Computed values

MACE-MPA-0 (machine-learned potential) run on ScSr₂O₃Cl (P4/nmm) finished: cell volume per atom = 17.3 Å³ per atom